{"formula": "ordered Hf1.5Ti0.5Pd", "sg": "P4mm", "xc": "HSE03", "calculated electronic band gap [eV]": 0.00}
{"formula": "ordered RbBr0.5I0.5", "sg": "R-3m", "xc": "optB88-vdW", "remark": "without LO-TO splitting", "highest phonon wavenumber at q = 0 (without LO–TO splitting) [1/cm]": 94}
{"formula": "Ca1 Pt1 Si1 Sn2", "sg": "I4mm", "xc": "MS1", "ΔHf [eV per atom]": -0.54}
{"formula": "Ba1 Cu1 In1", "sg": "P-6m2", "xc": "PET-MAD-S 1.6 (machine-learned potential)", "lowest optical phonon frequency at Γ (imaginary shown as negative) [1/cm]": 81.22}